DFT results

isotropic Eliashberg theory in PBEsol predicts that ScRhBi (space group F-43m) has an isotropic Eliashberg Tc of 0.5 K. r2SCAN+rVV10 gives Tl3MoO4(HSeO3)·2H2O (space group P1) a pressure derivative of the average refractive index (dn/dP) of 35.83 10⁻³ per GPa, a maximum M2 (longitudinal acoustic mode) of 71.3 10⁻¹⁵ s³/kg and a maximum Brillouin figure of merit n⁷p²/(ρv) of 843 10⁻⁹ m² s/kg. r2SCAN meta-GGA gives BaCa7Br8F8 (space group P4mm) a r2SCAN high-frequency relative permittivity of 3.14. r2SCAN meta-GGA gives Y3PaC2H4 (space group P-3m1) a mass per unit volume of 6.39 g/cc, a signed distance to the hull of all other phases (positive above) of -17 meV atom⁻¹, a cohesive energy (E_coh) of 5.06 eV atom⁻¹ and a N(EF) of 0.27 per eV per atom. DFT (PBEsol) predicts that LiLu2Pd3 (space group P4/mmm) (wavelength: 633, thickness: 10) has a minimum plasma energy over polarizations of 4.93 eV, an optical reflectance for 633 nm light of 58 %, a negative of the ratio of the real to the imaginary part of the permittivity at 633 nm of 0.58, a L* value of 77, a red–green coordinate a* of 2 and a b* value of 9. Boltzmann equation in PBEsol predicts that beta-BiTaO4 (temperature: 300) has a mean κL at 300 K (BTE, PBEsol) of 2.20 W/m·K, a lowest directional κL at 300 K from the PBEsol phonon Boltzmann transport equation of 1.81 W/m·K, a κL,max/κL,min at 300 K from the PBEsol phonon BTE of 1.45, a mean relative phonon linewidth at 300 K (BTE, PBEsol) of 4.2 % and a coherence fraction κC/κL at 300 K (PBEsol, BTE) of 30 %. r2SCAN, from the optical spectrum predicts that MgNiAs (space group Pnma) has a plasma frequency ωp of the free electrons of 3.64 eV. r2SCAN meta-GGA gives NaSbSe2 (space group Fd-3m) a net spin moment of 0.00 μ_B/atom.